First-principles data

Calculations on free-standing hexagonal BN monolayer with one B atom replaced by Hf with r2SCAN+rVV10 + SOC (remark: such values missed their lab check) yield a (0/+) charge transition level above the VBM of 1.38 eV and an ε(+1/0) − E_vac of -4.67 eV.

Calculations on vacancy-mediated vanadium diffusion on the Ag sublattice in silver (Ag) (space group Fm-3m) (path: the lowest for long-range travel) with r²SCAN (remark: a rival form or path lies close; the same calculation in PBEsol missed its lab check) yield a lowest eigenvalue of the saddle-point elastic dipole tensor relative to the orientation-averaged ground state (positive for lattice expansion) of -1.0 eV, an intermediate principal value of the saddle-point elastic dipole tensor relative to the orientation-averaged ground state (positive = expansive) of 1.2 eV and a max. principal value of the migration dipole tensor, transition state minus orientational average of the ground state (> 0 for expansion) of 5.3 eV.

With LAK on r2SCAN geometries, we obtain for an O atom (bonded to 2 Ga and 1 Zn; 3.60 Å from the defect) at an O vacancy holding two H (charge 0; as two H on metals; the missing O was bonded to 3 Ga; nearest metals Ga at 1.7 Å, Ga at 1.9 Å, Ga at 2.1 Å, Zn at 2.9 Å and Ga at 3.0 Å) in amorphous Ga-Zn oxide (Ga:Zn = 5:1) (remark: such values missed their lab check; a learned potential made the glass) a ¹⁷O C_Q of 5.21 MHz.

With HSE06-D3(BJ)//r2SCAN+rVV10, we obtain for the reaction PH2C(CH3)3(g) → PHC(CH3)3* + H* (dissociative adsorption; PHC(CH3)3 goes to the Ga atom and H to the P atom) at two bonded surface atoms (bare Ga and bare P) on bare GaP (110) surface (simulation cell of area 1.25 nm²) (remark: r2SCAN+rVV10 missed its lab check on barriers) an energy barrier relative to the adsorbed reactants of 1.40 eV, a barrier height measured from the separated reactants of -0.08 eV and an activation energy of the backward reaction of 1.04 eV.

Calculations on the reaction Al(N(CH3)2)(iPr-amd)* → Al(N(CH3)2)* + iPr-amd* on Al/Cu-terminated θ-CuAl2(101) (iPr-amd: N,N'-diisopropylacetamidinate) with r2SCAN+rVV10//rev-vdW-DF2 (remark: the same calculation in rev-vdW-DF2 missed its lab check; the saddle has no imaginary mode on a rigid slab; the surface itself rearranges; the barrier may be too low, as DFT didn't follow the whole path; DFT didn't follow the whole path) yield an activation energy from the adsorbed reactant of 2.13 eV.

With r2SCAN-D4/SMD//B3LYP-D4, we obtain for Si–O bond cleavage in water of the SiON model cluster Si(NH2)(OH)2–OSiH3 by HF2⁻ accompanied by NH4⁺ (associative route in 1 M pre-associated etchant with 3 extra explicit solvent waters) (remark: this method missed its lab check; probably overstates the barrier, as another protonated group would leave first; a lower path may exist) an activation free energy at 25 °C (largest rise from the reactants or any earlier minimum) of 55.1 kJ/mol and a log10 of the reaction rate per bond in 1/s from the Eyring equation at 25 °C with the preassociated etchant complex at 1 M of 3.1.

With GGA-PBEsol, we obtain for the band of the bend of CH bonded to two C and Ru (the 2nd highest in wavenumber of 6 such; one mode per cell) at the reacting site after the step O-H* + RuCp2 → O-Ru(C5H5)* + CpH on hydroxylated monoclinic HfO2(-111), with 2.3 terminal OH and 2.3 bridging OH per nm² (1.3 nm² cell) (remark: not checked against measurements; the product may have lower forms) an IIR per cell (E ⊥ surface) of 0.2 km/mol.

Calculations on a Hf_Ga center in ZB gallium arsenide (global-minimum configuration found for each charge state) with HSE (remark: a charge isn't stable at this strain) yield an ε(+1/0) − E_VBM at ΔV/V = +1.5% (hydrostatic) of 1.290 eV, a thermodynamic transition level +1/0 above the valence band edge for +2% biaxial strain on (001), in the most stable defect orientation of 1.096 eV and an ε(+1/0) − E_VBM for the lowest-energy orientation under [110] uniaxial stress at +1% strain of 1.242 eV.

With r²SCAN, we obtain for Sc on Al's site in zinc-blende AlAs (space group F-43m) (charge 0) (remark: such values missed their lab check, which had only other elements; one k-point can split like atoms by about 0.3 eV) an initial-state Al 2p BE shift vs. the perfect crystal (avg. of 11 atoms, 4.1 Å from defect center) of 0.01 eV.

Calculations on vacancy-assisted Ti migration in dimolybdenum carbide (Mo2C) (space group Pbcn) (Mo-site substitution plus Mo vacancy, a < c < b cell convention) with optB86b-vdW on r2SCAN geometries (remark: not checked against measurements; activation energies built on it missed their lab check) yield a diffusion barrier along [100] of 2.65 eV, an upper estimate of the hopping barrier for two-dimensional migration within the (010) plane of 2.69 eV, an upper limit on the migration energy for diffusion in all three dimensions of 2.69 eV and a highest transition-state energy among the impurity hops, referenced to the ground-state impurity–vacancy complex of 2.65 eV.

With ωB97M-V/SMD//B3LYP-D4, we obtain for the aqueous cleavage of the Ge-O bond of Ge(GeH3)3-OGeH3 (a cluster model of germanium's native oxide) by F⁻ (3 additional explicit H₂O, etchant at 1 mol L⁻¹, associative reaction path) (remark: this method missed its lab check) a Gibbs free energy of association of the separated reactants into the reactant complex at 25 °C of 31.0 kJ/mol, a ΔG(INT) vs. separated reactants (adduct, 25 °C) of 39.1 kJ/mol and a relative Gibbs energy of the post-reaction complex (25 °C, separated reactants as zero) of 51.8 kJ/mol.

With ωB97X-D3(BJ), we obtain for an intermediate of the gas-phase ligand exchange Rh(acac)(cod) + AlI3 → Rh(cod)I + Al(acac)I2 (singlet, with both the old and the new bonds; acac: acetylacetonate, cod: 1,5-cyclooctadiene) a ΔS(298 K, 1 bar) relative to separated reactants of -184.1 J/(mol K) and a total Hirshfeld charge of the reactant 1 fragment of 0.19 e.

Calculations on Ca on Ga's site next to Cl on O's site in beta-Ga2O3 (space group C2/m) (charge +1, spin 1/2, on the O site with 3 Ga at a mean 1.91 Å and the Ga site with 6 O at a mean 2.00 Å, about C1 symmetry, nucleus: O with 3 Ga at 1.86 to 1.96 Å, 2.71 Å from the atom with the most spin) with PBEsol on HSE06 geometries yield an isotropic part of the ¹⁷O hyperfine tensor of -5.98 MHz, a uniaxial hyperfine constant b of the oxygen-17 nucleus (A∥ = a + 2b) of -12.9 MHz, a ¹⁷O CQ of 5.89 MHz and an integrated spin magnetization in the atom's Voronoi volume of 0.081 electrons.

Calculations on W(NtBu)2(NMe2)2 adsorbed on fluorinated rutile SnO2(110), with 4.7 terminal F and 4.7 bridging F per nm² (coverage 0.58 per nm², intact) with rev-vdW-DF2//r2SCAN+rVV10 (remark: not checked against measurements; its spin isn't that in which it was relaxed; the gap nearly closes, so it's sensitive to the cell and method; depends on the slab's thickness) yield a binding energy to the surface (negative if bound) of -2.23 eV.

With r2SCAN+rVV10, we obtain for a Co atom (bonded to 3 C and N, and to 2 Ir of the surface) of intact adsorbed Co(CO)3(NO) on Ir(111), with a quarter layer of O in fcc hollows (2×2) (coverage 0.98 per nm²) (remark: partly dissociated, with a bond stretched by over 18%; at best metastable, as a reacted form is lower) a minimum bond distance r_min(Co–C) of 1.77 Å, a d_max(Co–C) of 1.92 Å, a Co–N bond length of 1.95 Å, a closest Co–Ir contact distance to the surface of 2.52 Å, a largest Co(adsorbate)–Ir(surface) bond distance of 2.59 Å and a height z (z = 0 at the top heavy atom of the adsorbate-free surface) of 1.0 Å.

With ωB97X-D3(BJ), we obtain for the oxidative addition of H2S to Ir(acac)(CO) to form IrH(acac)(SH)(CO) in the gas phase (acac: acetylacetonate) a S–H distance in the product (broken bond) of 2.97 Å, a Mayer bond index for the cleaved S-H bond in the product of 0.05, an Ir-S distance in the product (new bond) of 2.28 Å, a MBO of the newly formed Ir–S bond in the product of 1.07, an Ir-H distance in the product (new bond) of 1.53 Å and a MBO of the newly formed Ir–H bond in the product of 0.96.

Calculations on an O vacancy with 2 N in place of 2 O beside it near the interface of amorphous HfO2 on amorphous In3GaZn2O8 (z = 0.5 Å into amorphous In3GaZn2O8, with z = 0 at interface 1) with HISS (remark: one site in one model; a lower structure may be missing; involves a charge at which two N have bonded as N2 or its anion; the defect moves or rebonds away from this site; not checked against measurements) yield a passivation energy E_pass with N2 and O2 molecules as atom reservoirs, negative for exothermic, at mid-gap EF of amorphous In3GaZn2O8 of 3.03 eV.

Calculations on the bimolecular gas-phase exchange HfF4 + SnCl4 → HfClF3 + SnCl3F with CCSD(T)//ωB97X-D3(BJ) (remark: not checked against measurements) yield a ΔH_rxn at 298 K of 52.5 kJ/mol.

Calculations on a Ta_Al center in ordered Ga0.875Al0.125As (space group F-43m) (alloy with an ordered atomic arrangement) with r2SCAN with HSE06 band edges yield a ZPL position for electron capture by a center of charge +1 of 0.89 eV, a structural relaxation energy after a defect of charge +1 captures an electron of 0.09 eV and a 300 K emission peak width (FWHM) for capture of a CBM electron by the +1 charge state of 0.16 eV.

Calculations on Rh on N's site in Ti2N (space group P42/mnm) with r²SCAN yield a μ(Rh) of 0 μB, a V_rel of 19.5 Å^3 and a minimum Rh-Ti distance of 2.24 Å.

With HSE, we obtain for diffusion of the Sn_Ge-V_Ge complex in rutile germanium dioxide (path: the lowest for long-range travel along one line, charge -4) (remark: a rival form or path lies close; not checked against measurements) a lowest eigenvalue of the saddle-point elastic dipole tensor relative to the orientation-averaged ground state (positive for lattice expansion) of -11.9 eV, an intermediate principal value of the saddle-point elastic dipole tensor relative to the orientation-averaged ground state (positive = expansive) of -7.0 eV and a max. principal value of the migration dipole tensor, transition state minus orientational average of the ground state (> 0 for expansion) of 20.9 eV.

Calculations on the Sc_Zr–V_O pair in m-zirconia (global-minimum configuration found for each charge state) with DD-r2SCAN (remark: the supercell may bias an open shell's anisotropy; not checked against measurements) yield a lowest principal value of the force dipole tensor at defect charge q = 0 (positive when it dilates the crystal) of -4.8 eV, a middle principal value of the elastic dipole tensor Pij at q = 0 (positive = expands the crystal) of -2.0 eV and a maximum eigenvalue of the elastic dipole tensor Pij for q = 0 (positive = expansive) of 0.0 eV.

Calculations on the band of the Si-O stretch of OH bonded to Si (mixed with the bend of OH bonded to Si; motion of the slab's own bonds; one mode per cell) at the reacting site before the step Hf-O-H* + Hf(NMe2)4 → Hf-O-Hf(NMe2)3* + HNMe2 (earlier: HfCl4 binds at O-H and loses Cl as HCl, then H2O replaces the grafted group's Cl with OH, releasing HCl (three times)) on low-cristobalite SiO2(101) (single-silanol coverage: 4.9 nm⁻²) (simulation cell of 1.6 nm²) with r2SCAN+rVV10 (remark: such values missed their lab check in r2SCAN+rVV10) yield a harmonic normal-mode frequency of 934 cm⁻¹.

With DD-PBE0 on HSE06 geometries, we obtain for F on O's site next to Y on Zr's site in ZrSiO4 (space group I41/amd) (charge +1, spin 1/2, about C1 symmetry, nucleus: O with 1 Si at 1.67 Å, 1 Zr at 2.20 Å and 1 Y at 2.62 Å, with the most spin) an isotropic part of the ¹⁷O hyperfine tensor of -53.6 MHz, a uniaxial hyperfine constant b of the oxygen-17 nucleus (A∥ = a + 2b) of -91.3 MHz, a ¹⁷O CQ of -9.89 MHz and an integrated spin magnetization in the atom's Voronoi volume of 0.578 electrons.